Simulation summary

| Crystal | Space group | Case | Theory | Remark | Result |
|---|---|---|---|---|---|
| gas-phase ion-pair formation e⁻ + BF3(NHMe2) → BF2(NHMe2)⁺ + F⁻ + e⁻ | - | - | CCSD(T)//ωB97X-D3(BJ) | not checked against measurements | thermochemical threshold energy at 0 K 8.98 eV |
| low-density amorphous InGaZnO4 (4.75 g/cm³) | - | O atom (neighbours Zn at 1.91 Å (which has 3 O), In at 2.07 Å (5 O), In at 2.15 Å (3 O); 2.88 Å from the defect) at an O vacancy holding one H (charge 0; as H on metal; the missing O was bonded to 2 In, 1 Ga and 1 Zn; nearest metals Zn at 2.0 Å, Ga at 2.2 Å, In at 2.6 Å, In at 2.9 Å and Ga at 3.2 Å) | LAK on r2SCAN geometries | a learned potential made the glass; this form is never the stable one in HSE06 | net s spin on the atom (in its PAW sphere) 0.014 electrons; net p spin on the atom (in its PAW sphere) 0.051 electrons |
| Si(100)-(2×1), with one H on each dimer atom | - | reaction Hacac → acac* + H* (by O-H scission, opening one of the surface's Si-Si bonds; Hacac = acetylacetone (enol)), 1.18 nm² cell | rev-vdW-DF2//r2SCAN+rVV10 | r2SCAN+rVV10 missed its lab check on barriers; the saddle may be that of another motion | activation barrier (from the adsorbed state) 1.25 eV; transition-state energy (relative to the separated reactants) 0.89 eV |
| rhodium aluminide | Pm-3m | carbon interstitial (C(i)), most stable position, C coordination: 2 Al + 4 Rh | r2SCAN meta-GGA | - | Bader charge of C -1.68 e; Bader volume of C 10.4 Å³ |
| the gas-phase dissociation TeOCl2⁻ → TeCl2⁻ + O | - | - | ωB97M-V//ωB97X-D3(BJ) | not checked against measurements | dissociation energy at 0 K 3.62 eV |
| SiO2 | P3121 | α-quartz structure, in tension along [2-1-10], other stresses relaxed | r2SCAN meta-GGA | past the peak, where the crystal may have given way; past the first instability in r2SCAN | volume change (at 36.9% tensile strain) 16.6 % |
| amorphous Ta2O5 substrate (OH density 4.7/nm²) after the Ru(tmm)(CO)3 precursor chemisorbs on O-H* without ligand loss to give O-Ru(CO)3(tmm·H)* | - | reaction Ru(CO)3(tmm·H)* + H2 → Ru(CO)2(tmm·H)(H2)* + CO, 1.27 nm² surface unit cell | r2SCAN+rVV10 | one patch of a glass that a learned potential made; the slab has a lower form | length of the new Ru-H bond in the product 2.02 Å |
| amorphous Si3N4 surface with 4.3 NH2 nm⁻² and 4.3 NH nm⁻² | - | reaction N-H* + MoOF4 → N-MoOF3* + HF at a full inhibitor layer of acetic acid (bound by AcOH + NH2* → C2H3O2* + NH3; 4.3 per nm²), 1.16 nm² surface unit cell | HSE06-D3(BJ)//r2SCAN+rVV10 | not checked against measurements; a structure isn't fully relaxed; from a constrained structure, not a true saddle; its edge-sharing tetrahedra may be unusually reactive; one patch of a glass that a learned potential made; the slab has a lower form | transition-state energy (relative to the separated reactants) 0.16 eV; activation barrier (from the adsorbed state) 1.38 eV; shift of the transition-state energy by the inhibitor (inhibited less uninhibited surface, each at its best site) 1.02 eV |
| wurtzite zinc monoxide | - | sodium-on-zinc substitution (Na(Zn)) | HSE06 hybrid DFT | this charge state isn't settled | distance from the Na atom to its nearest neighbour, O (charge -1) 2.16 Å; displacement of the Na atom from the lattice site (charge -1) 0.01 Å |
| iridium | Fm-3m | randomly placed Cu atoms on Ir sites, mean over directions with stationary atoms, 2.9 defects for every 100 sites of the host lattice | r2SCAN + Kubo-Greenwood on PBEsol geometries | not checked against measurements | residual resistivity 10.3 μΩ cm; residual resistivity per defect concentration 3.6 μΩ cm per % of sites |
| single Ir adatom on freestanding graphene with a divacancy passivated by 4 H atoms, one per edge atom | - | - | RPBE on r2SCAN+rVV10 geometries | the same calculation in r2SCAN+rVV10 missed its lab check; a lower state that displaces an atom of the sheet isn't counted | binding energy (at its deepest site, against the free atom, positive if bound) 3.18 eV; energy relative to an adatom on the pristine sheet (at its deepest site) -2.53 eV |
| near-interface N vacancy in SiO2/Si3N4 | - | 5.0 Å from interface 2 in a-Si3N4, coordinated by 3 Si | TASK | one site in one model; the same calculation in HSE06 missed its lab check | effective correlation energy U (charge 0) -1.21 eV |